First-principles data

diamond-cubic Ge in Fd-3m, Pd on Ge's site by r2SCAN with HSE06 band edges (remark: an unsure finite-size correction; spin-orbit coupling matters here, and is left out; less sure for a partly filled d or f shell; this method missed its lab check) → charge-state transition level (0/-1) referenced to the VBM 0.46 eV, charge-state transition level (0/-1) under the CBM 0.29 eV
Si(111), with one CH3 on each top Si atom, etch step (*Si)3Si(CH3) + H2O(g) → (*Si)3Si(OH) + CH4(g) (H2O replacing CH3), 1.15 nm² supercell by transition-state theory on HSE06-D3(BJ)//r2SCAN+rVV10 (remark: r2SCAN+rVV10 missed its lab check on barriers) → log10 of the pseudo-first-order rate constant in s⁻¹ per free site, from the gas at 1 Torr and 25 °C -43.6, log10 of the pseudo-first-order rate constant in s⁻¹ per free site, from the gas at 1 Torr and 250 °C -24.0, log10 of the pseudo-first-order rate constant in s⁻¹ per free site, from the gas at 1 Torr and 600 °C -13.4
surface decomposition of SiClF$_3$* to SiClF$_2$* + F* on the Si termination of TaSi$_2$(10$\bar{1}$2) by rev-vdW-DF2 (remark: this method missed its lab check; the saddle is mainly another motion than the bond's breaking) → reaction barrier measured from the adsorbed reactant 0.62 eV, apparent activation energy relative to the gas-phase reactant 0.35 eV
wurtzite AlN in P63mc, Sn on Al's site, charge +1 by r2SCAN → on-site spring constant k$_{min}$ of tin in the most compliant direction 25.6 eV/Å², on-site force constant of Sn along the intermediate principal axis 28.9 eV/Å², on-site IFC of Sn (stiffest axis) 28.9 eV/Å²
MoOBr$_4$ in P$\bar{1}$, #2 by rev-vdW-DF2 (remark: not checked against measurements; has imaginary modes) → ΔH$_f$(298 K), harmonic, vs. Mo(s), O$_2$(g, 1 bar) and Br$_2$(g, 1 bar) -1.004 eV atom⁻¹
polar orthorhombic (Pca21) HfO2 with Tb on 12.5% of the cation sites and compensating vacancies on 3.12% of the O sites, stress-free, one quasi-random Hf28Tb4O62 cell by r2SCAN+rVV10 → average Bader charge of Tb 2.20 e, average Bader charge of Hf 2.72 e, average Bader charge of O -1.37 e
*MoOF$_2$ → *MoF$_2$ + *O over Mo(110) by non-spin-polarized r2SCAN+rVV10//rev-vdW-DF2 (remark: the same calculation in rev-vdW-DF2 missed its lab check; these minima needn't be the lowest) → activation barrier of the forward step, referenced to the local minimum just before the saddle point 0.238 eV, reverse barrier from the local minimum just after the transition state 0.004 eV
bare tungsten(110), tetrakis(ethylmethylamido)hafnium adsorbed on a full inhibitor layer of acetic acid (bound by AcOH → C2H3O2* + ½ H2; 7.4 per nm²), less one molecule per cell,, surface cell area 1.48 nm² by transition-state theory on optB88-vdW//r2SCAN+rVV10 (remark: not checked against measurements; with estimated vibrations) → 150 °C rate constant for desorption as the intact molecule, as log10(k/s⁻¹) 12.4
gaseous TiF4(SMe2)⁻, doublet, anion of: (dimethyl sulfide)tetrafluorotitanium by ωB97X-D3(BJ) → θ$_{max}$(F–Ti–S) 172 °
wurtzite GaN in P6$_3$mc, #186, Hg$_\text{Ga}$, energetically preferred configuration in each charge state by DD-r2SCAN (remark: not checked against measurements) → Ω$_{rel}$ for q = +1 with E$_F$ at the valence-band maximum 10.7 Å^3, relaxation volume at charge +1, Fermi level at the bottom of the conduction band 16.7 Å^3, ∂E^f/∂ε$_{biax}$, (001) plane, tensile ε > 0, q = +1, E$_F$ = VBM -269 meV/%, strain derivative of the defect formation energy for uniaxial stress along [100] (tensile strain positive), charge state +1, E$_F$ at the VBM, minimum over defect orientations -141 meV/%, upper limit over orientations of the formation energy vs. tensile strain slope, uniaxial stress along [100], charge +1, Fermi energy at the valence band edge -66 meV/%
gaseous Ba(NEt2)2 by PBE0-D3(BJ) → shortest Ba-N bond in the coordination sphere of the central atom 2.394 angstrom, longest Ba-N bond length, centre to ligand 2.424 angstrom, intrinsic atomic orbital charge on the central Ba 1.89 e, QTAIM charge on the central Ba 1.48 e
gaseous CuH(dmap), name: (1-dimethylamino-2-propoxo)hydridocopper by ωB97M-V//ωB97X-D3(BJ) → energy change of the cation on relaxation from the neutral geometry (with rearrangement) -3.38 eV, negative-ion energy change on relaxing from the neutral's geometry -0.45 eV
unsupported 8-cation-layer ZrO$_2$ (011) slab cleaved from the centrosymmetric orthorhombic Pbcn phase, Miller indices referred to a 5.0 × 5.6 × 5.2 Å cell, 3 H$_2$O adsorbed per 38 Å² surface cell on each side by r2SCAN on r2SCAN+rVV10 geometries (remark: the same calculation in r2SCAN+rVV10 missed its lab check; the Pbcn crystal isn't quite a minimum) → γ$_{surf}$ (mean of both faces, relative to the crystal and free H2O at 0 K) -0.2 J/m2
gas-phase reaction PF5 → PF4 + F by CCSD(T)//PBE0-D3(BJ) → bond dissociation energy at 298 K (as an enthalpy) 552.7 kJ/mol
α-quartz SiO$_2$ in P3$_2$21, #154, Ce$_\text{Si}$ by r2SCAN with HSE06 band edges (remark: a charge may not be stable; the carriers may be the host's own; not checked against measurements) → maximum stable charge state 2 e
bare copper(111), full inhibitor layer of FC6H4NH2 (bound by FC6H4NH2 → C6H5NF* + ½ H2), 1.48 nm² supercell, coverage of 5.4 molecules/nm² by r2SCAN+rVV10 (remark: the full layer is unfavourable at 200 °C and 100 Pa) → work function Φ 5.11 eV
gas-phase reaction As(OH)3 → As(OH)2 + OH by a collision-limit estimate on PBE0-D3(BJ) (remark: not checked against measurements) → upper bound on log10(k∞/s⁻¹) at 200 °C -22.5, upper bound on log10(k∞/s⁻¹) at 300 °C -15.4, upper bound on log10(k∞/s⁻¹) at 400 °C -10.4
the gas-phase protolysis Ir(acac)(CO)2 + HN(CH3)2 → Ir(N(CH3)2)(CO)2 + Hacac, Hacac: acetylacetone (enol), acac: acetylacetonate by r2SCAN-D4//ωB97X-D3(BJ) (remark: the same calculation in ωB97M-V missed its lab check on activation energies; the saddle lies below the separated products; a lower saddle may exist) → ΔH‡ (298 K, singlet path, vs. separated reactants) 79.1 kJ/mol
NiCl$_2$ (10$\bar{1}$4), reaction Ni(SMe2)* + 2 Cl* → Ni vacancy + NiCl2(SMe2)(g) at a top Ni atom (originally bonded to 5 Cl), 1.44 nm² supercell by RPBE//r2SCAN+rVV10 (remark: not checked against measurements) → desorption energy of the volatile etch product 1.02 eV
amorphous InGaZnO4 (cooled at 3 K/ps), In atom (bonded to 5 O and 1 H; to 6 O without the defect; 1.92 Å from the defect) at an O vacancy holding one H (charge +1; as H on metal; the missing O was bonded to 3 In and 1 Zn; nearest metals Zn at 2.0 Å, In at 2.0 Å, In at 2.7 Å, In at 3.1 Å and Ga at 3.3 Å) by HSE06 on r2SCAN geometries (remark: such values missed their lab check, which had only other elements; a learned potential made the glass) → ¹¹⁵In C_Q -196 MHz
Ba$_2$Cd$_3$Bi$_4$ in Cmce, #64, r2SCAN-relaxed structure, a < c < b by HSE06 (remark: without dispersion, so weakly bound layers or chains may lie too far apart) → G/A (ballistic) across (111) 0.236 ×10¹⁵ S/m²
Y2Au2In in P4/mbm, r2SCAN structure by r2SCAN → G/A (ballistic) across (001) 0.626 ×10¹⁵ S/m², G/A (ballistic) across (100) 0.334 ×10¹⁵ S/m², G/A (ballistic) across (110) 0.322 ×10¹⁵ S/m², G/A (ballistic) across (101) 0.613 ×10¹⁵ S/m², G/A (ballistic) across (111) 0.592 ×10¹⁵ S/m²
(41$\bar{5}$2) twin boundary of WC-structured TaN by RPBE (remark: not checked against measurements; a lower structure may exist) → GBE (grain boundary energy) 2.818 J/m2
removal of one bromine atom from an isolated AlHBr molecule to leave AlH by PBE0-D3(BJ)//ωB97X-D3(BJ) (remark: not checked against measurements) → bond dissociation energy D_0 3.12 eV
loss of NH$_2$⁺ from gaseous IrF$_2$(NH$_2$)⁺ to leave neutral IrF$_2$ by ωB97M-V//ωB97X-D3(BJ) (remark: not checked against measurements) → 0 K dissociation energy 4.53 eV
CoCp(CO)2 adsorbed on hydroxylated hexagonal La2O3(0001), with 10.0 OH per nm², undissociated, 0.83 molecules/nm² by RPBE-D3//r2SCAN+rVV10 (remark: not checked against measurements; one of several forms of this termination; the surface is metastable, as it has a lower form; a bond of the surface opens) → adsorption energy, negative when adsorption is favourable -0.75 eV
indium gallium oxide (amorphous, 1 In per 1 Ga), O atom (bonded to 4 In at 2.17 to 2.31 Å), quenched sample no. 4, free of defects by HSE06 on r2SCAN geometries (remark: such values missed their lab check; a learned potential made the glass) → ¹⁷O quadrupole coupling C_Q (eQV_zz/h) -1.83 MHz
GaN (space group P6_3mc) doped with 6.1×10²⁰ cm⁻³ of Te replacing 1.39% of the N atoms, periodically doped with neutral impurities, r2SCAN cell parameters from before doping, excluding SOC by r2SCAN (remark: the same calculation in HSE06 missed its lab check) → computed doping-induced change in the separation of the host-like conduction and valence band edges -0.053 eV
ligand-exchange equilibrium [TaO(OH)$_3$(H$_2$O)$_2$] + C$_3$H$_7$NO$_2$ ⇌ [Ta(C$_3$H$_7$NO$_2$)(OH)$_5$] + H$_2$O in water, ligand, in any protonation state: β-alaninate by ωB97M-V/SMD//B3LYP-D4 with 12 explicit outer waters plus a DLPNO-CCSD(T) correction found without them (remark: not checked against measurements, and ωB97M-V/SMD's mean absolute error on binding constants is 1.8 log units) → log K at 25 °C -2.8
the aqueous cleavage of the Si-N bond of Si(NH2)2F-NHSiH3 (a cluster model of silicon nitride) by acid hydrolysis with H3O⁺, 1 further explicit water, etchant at 1 mol/L, associative path by ωB97M-V/C-PCM//B3LYP-D4 (remark: this method missed its lab check; with so few waters the separated reactants lie too high, so the etchant seems too reactive) → G$_{rel}$ of the 3rd intermediate (adduct, T = 25 °C, zero at isolated reactants) -129.5 kJ/mol, ΔG(TS4) vs. separated reactants (Si–N cleavage, 25 °C) -112.4 kJ/mol, Gibbs free energy of the product complex relative to the separated reactants at 25 °C -141.0 kJ/mol
thermal Rh ALD on Rh(111) using Rh(EtCp)(chd) and HCHO, doses: 10 Pa for 2 s then 100 Pa for 10 s, with 5 s purges, chd: 1,3-cyclohexadiene by a mean-field microkinetic model on r2SCAN+rVV10//rev-vdW-DF2 (worse than guessing on published processes) (remark: this model missed its lab check; the model has no sink for the precursor's carbon, so any that stays limits growth; the slab's lower magnetic state isn't used; self-limited growth, with solid C favoured) → net Rh deposition per ALD cycle at 200 °C 0.72 atoms/nm²
gas-phase EI fragmentation pathway Co(CO)$_2$(NO)(PH$_3$) + e⁻ → [Co(CO)$_2$(NO)]⁺ + PH$_3$ + 2e⁻ by PBE0-D3(BJ)//ωB97X-D3(BJ) (remark: not checked against measurements) → thermochemical threshold at 0 K 8.81 eV